First-principles data

We ran r²SCAN on CsKrF3 (No. 65) and found that its magnetic moment per atom is 0.00 μB/atom.

We ran HSE on ordered Ba0.75Sr0.25O (No. 139) and found that its magnetic moment per atom is 0.00 μB/atom.

We ran HSE on lithium bismuth selenide (LiBiSe2) (No. 166) and found that its magnetic moment per atom is 0.00 μB/atom.

We ran r²SCAN on YZn10Al2 intermetallic (No. 69) and found that its magnetic moment per atom is 0.00 μB/atom.

We ran r²SCAN+rVV10 on Mg2AlAsN4 (No. 82) and found that its magnetic moment per atom is 0.00 μB/atom.

When ordered Ge0.75Si0.25O2 (No. 145) is calculated with r²SCAN, the magnetic moment per atom is 0.00 μB/atom.

When PtGe2O6 (No. 162) is calculated with r²SCAN, the magnetic moment per atom is 0.00 μB/atom.

We ran r²SCAN+U on FeAu2AlO4 (C2/m) and found that its magnetic moment per atom is 0.00 μB/atom.